## bixbyite scandium oxide, migration of the C<sub>O</sub>–V<sub>O</sub> pair, path: the lowest for long-range travel, charge 0
HSE results
remark: a rival form or path lies close; not checked against measurements
pressure derivative of the migration barrier, dE_m/dP: 12.1 Å^3
biaxial strain sensitivity of the activation energy for migration, (001) plane, tension positive, signed minimum over orientations: -259 meV/%
rate of change of the diffusion barrier with equibiaxial tensile strain in the (001) plane, highest value over orientations: -100 meV/%
smallest signed change in migration barrier per unit tensile strain over all orientations, uniaxial stress along [110]: -142 meV/%
largest (most positive) strain coefficient of the migration energy among orientations, under uniaxial tension along [110]: -13 meV/%

## interfacial W in the Ir(111)/SiO<sub>2</sub>(0001) coincidence interface (crystalline SiO<sub>2</sub>, α-quartz structure, O-terminated), substituting for Ir 0.7 Å from the interface plane, one solute atom per 0.83 nm², matched at 13:4 surface cells, rotated by 13.9°, SiO2 strained by -0.4% and -0.4%
r²SCAN results
remark: not checked against measurements; an idealized interface, with no sites tried inside the SiO2; the partner has distorted
energy of the segregated solute minus that of the solute on a substitutional site in bulk Ir: -1.37 eV

## substrate-free 1L 2H-MoS<sub>2</sub> with one In adatom
r2SCAN+rVV10 results
preferred charge state when the Fermi level lies at the middle of the band gap: 1 e

## low-density amorphous InGaZnO<sub>4</sub> (5.53 g/cm³), O atom (bonded to 2 Ga and 1 Zn; 2.50 Å from the defect) at interstitial H (charge +1; as a hydroxyl; nearest metals In at 2.5 Å, Zn at 2.6 Å, Zn at 2.8 Å, Ga at 2.9 Å and Zn at 3.2 Å)
LAK on r2SCAN geometries results
remark: such values missed their lab check; a learned potential made the glass
¹⁷O quadrupole coupling C_Q (eQV_zz/h): 4.40 MHz

## splitting of surface-bound HCl into chlorine and hydrogen adatoms on the (110) face of molybdenum precovered with 5.3 carbon atoms per square nanometer, 1.12 nm² cell
harmonic transition-state theory on optB88-vdW//rev-vdW-DF2 results
remark: the same calculation in rev-vdW-DF2 missed its lab check on clean surfaces' barriers; the surface itself rearranges; the layer rearranges into a lower form than its reference; the layer has a lower arrangement that the search missed; the saddle is mainly another motion than the bond's breaking
lg(k<sub>rev</sub>/s⁻¹) at 300 °C, site-normalised, unit coverages: -8.7

## dissociative attachment process e + SiFClI → I + SiFCl⁻ in the gas phase
ωB97M-V//ωB97X-D3(BJ) results
remark: not checked against measurements
0 K thermochemical threshold energy: 0.40 eV

## amorphous indium gallium zinc oxide with an atomic ratio of In:Ga:Zn = 2:1:1, O atom (bonded to 2 In and 1 Ga; 2.94 Å from the defect) at an O vacancy holding one H (charge +1; as H on metal; the missing O was bonded to 3 In and 1 Zn; nearest metals Zn at 1.9 Å, In at 2.1 Å, In at 2.5 Å, In at 2.6 Å and Zn at 3.5 Å)
HSE06 on r2SCAN geometries results
remark: such values missed their lab check; a learned potential made the glass
¹⁷O quadrupole coupling C_Q (eQV_zz/h): 5.12 MHz

## fourth transition state in the aqueous cleavage of the Si-N bond of Si(NH2)2F-NHSiH3 (a cluster model of silicon nitride) by HCl, 3 further explicit waters, etchant at 1 mol/L, its parts already together, associative path; at this point: Si-Cl forms
B3LYP-D4/C-PCM results
length of the Si–N bond to the leaving group: 2.002 Å
imaginary frequency magnitude: 89 cm-1
Si-Cl distance (forming bond): 2.771 Å
bond angle between the attacking and departing groups: 83 °

## Cs adatom on suspended graphene containing a divacancy (DV)
HSE06+rVV10 on r2SCAN+rVV10 geometries results
remark: the same calculation in r2SCAN+rVV10 missed its lab check
binding energy at the most stable site, relative to the free atom (positive = bound): 2.60 eV
penetration transition-state energy vs. free atom: 5.59 eV
ΔE at the most stable site, relative to an adatom on the defect-free sheet: -0.95 eV
transition-state energy for passing through the sheet, relative to an adatom on the pristine sheet: 7.24 eV

## (10-10)-oriented 180° domain wall in Al<sub>0.833</sub>Yb<sub>0.167</sub>N with the wurtzite structure, the zigzag inversion boundary IDB*, one random arrangement of 216 sites
r2SCAN+rVV10 results
d<sub>mean</sub>(Al) inside a domain: 1.909 Å
d<sub>mean</sub>(Yb) inside a domain: 2.171 Å
l<sub>av</sub>(Al), domain wall: 1.902 Å
l<sub>av</sub>(Yb), domain wall: 2.223 Å

## a 6-atom Rh cluster on bare θ-TaN(0001), ending in Ta, lowest form found, unreacted with the surface
RPBE results
remark: the same calculation in r2SCAN+rVV10 missed its lab check; a larger cell may hold a lower, longer shape
E<sub>b</sub>/n relative to isolated adatoms (positive = attractive): -0.18 eV
energy to remove one atom from the cluster as an isolated adatom: -0.45 eV
formation energy per metal atom (reference: bulk metal): -1.03 eV
average energy per atom needed to remove all atoms of the cluster from the surface to vacuum as free atoms: 6.02 eV
reaction energy for dissociation into adsorbed fragments of 4 and 2 atoms: -0.35 eV
reaction energy for dissociation into adsorbed fragments of 3 and 3 atoms: -0.43 eV

## amorphous Zn2SiO4, reaction Si-O + HF → Si-F + H-O of one molecule with one Si-O bond, at one 1.6 Å bond picked for a low transition state, with the attacked Si bonded to 4 O, and the leaving O to 1 Si and 1 Zn at an angle of 109° to the bond
r2SCAN+rVV10 results
remark: barely checked against measurements; a learned potential made the glass; other bonds change too; probably about 0.2 eV too low, to judge by coupled cluster on molecules; the search is unsure in glasses with a metal; the molecule is no longer intact at the start; a higher saddle may lie on the way
reaction barrier measured from the molecule's most stable state beside the bond: 0.63 eV